At the r2SCAN level, Ni2Y2Si2C (space group C2/m, #12) shows an imaginary part of the interband dielectric function at 3 eV of 12 and an imaginary part of the interband dielectric function at 5 eV of 8.7.